Computed values

hexagonal zirconium (Zr) [P6₃/mmc], point defect Mg_Zr by r²SCAN (remark: not checked against measurements) → solution energy (against bulk Mg) 0.12 eV
hexagonal zirconium boride (ZrB₂) [P6/mmm], point defect Sb_B by r²SCAN (remark: not checked against measurements; may not be converged with the cell's size) → solution energy (against bulk Sb and bulk B) 7.57 eV
cubic zirconium(III) nitride (ZrN) [Fm3̄m], S at a vacancy trap on the Zr sublattice, S coordination: 1 N, incl. E_f(V_Zr) vs. elemental Zr, S source: S₂ gas by PBEsol on rescaled r²SCAN geometries (remark: not checked against measurements) → solution energy (without zero-point energy) 5.44 eV, solution energy (with zero-point energy from r2SCAN) 5.48 eV
Ni3Si [Pm-3m], interstitial I, most stable site, I takes a site of Si and pushes that atom out, I next to 12 Ni, host Ni/Si displaced off the lattice sites, I taken from HI with release of H2 by r²SCAN (remark: not checked against measurements; the lowest interstitial has a host atom off its site, which may take a high barrier to reach; the whole cell distorts with the interstitial, so it may depend much on the cell's size; the small cell strains the interstitial, raising its energy) → solution energy (without zero-point energy) 7.97 eV, solution energy (with zero-point energy) 7.99 eV
cubic zirconium(IV) carbide (ZrC) [Fm3̄m], point defect Mn_Zr, rich limits from the elemental reference phases or the onset of spontaneous vacancy formation, neglecting secondary compound phases by r²SCAN (remark: not checked against measurements) → solution energy (Zr-rich, Mn from bulk Mn) 2.75 eV, solution energy (C-rich, Mn from bulk Mn) 1.61 eV
hexagonal Ta₅N₆ [P6₃/mcm], point defect Si_Ta, lowest-energy inequivalent site by PBEsol on r²SCAN geometries (remark: not checked against measurements) → solution energy (against bulk Si and bulk Ta) 1.78 eV
orthorhombic dinickel silicide (Ni₂Si) [Pnma], point defect Co_Ni, lowest of the nonequivalent sites, elemental-reference or zero-vacancy-energy bounds for the rich limits, equilibrium with other compounds disregarded by r²SCAN (remark: not checked against measurements) → solution energy (Ni-rich, Co from bulk Co) 0.25 eV, solution energy (Si-rich, Co from bulk Co) -0.54 eV
NiAl [Pm-3m], Y on Al's site, rich limits set by the pure elements or spontaneous vacancies, ignoring other compounds by optB86b-vdW on r²SCAN geometries (remark: not checked against measurements) → solution energy (Ni-rich, Y from bulk Y) 0.52 eV, solution energy (Al-rich, Y from bulk Y) 1.59 eV